Calculated properties

## zinc-blende InP (F-43m), C on P's site next to a vacancy of P, charge 0
r2SCAN results
remark: such values missed their lab check, which had only other elements; one k-point can split like atoms by about 0.3 eV
defect-induced change in the 2p binding energy of one phosphorus atom 5.6 Å from the center of the defect (initial-state model, relative to the perfect crystal): 0.17 eV
defect-induced change in the 2p binding energy of one phosphorus atom 6.2 Å from the center of the defect (initial-state model, relative to the perfect crystal): -0.08 eV